formula; case; theory; remark; result
Ruddlesden-Popper Sr4Ti3O10 with 2 La for Sr and 2 Na for Sr in 2 formula units; lowest arrangement found, stress-free, space group Pc; r²SCAN+rVV10; "not checked against measurements; the Ruddlesden-Popper cell can't hold tilts that may lower it; its symmetry isn't settled"; "effective coordination number of Na 7.8; largest Na displacement magnitude u_max from ideal positions 0.12 Å; average La bond length 2.632 Å; shortest La bond length 2.466 Å; effective coordination number of La 10.2; largest La displacement magnitude u_max from ideal positions 0.13 Å"
Na:Hf0.5Zr0.5O2 in the antipolar Pbca phase, 6.25 cation% Na, with compensating V_O on 4.69% of O sites; fully relaxed, single Hf15Zr15Na2O61 SQS; r²SCAN+rVV10; -; "effective coordination number of Na 5.3; average bond length of Na 2.332 Å; effective coordination number of Hf 6.6; average bond length of Hf 2.122 Å; effective coordination number of Zr 6.4; average bond length of Zr 2.134 Å"